DFT results

CdInPSe, (112̄0) thin film, roughly 8 angstroms thick, using the ordered phase's crystallographic axes, outermost phosphorus atoms replaced by arsenic / WC / VBM depth below vacuum: 5.3 eV
BaSr₂O₃(100) slab (Immm), film thickness 9.2 Å / r2SCAN+D4 / VBM depth below vacuum: 3.0 eV